First-principles data

La3V2N6 (I4/mmm) by DFT-r2SCAN -> resistivity at 300 K 72.6 μΩ cm
TbNbO4 (C2/c) by DFT-HSE06 (remark: 4f levels left out) -> calculated band gap 5.25 eV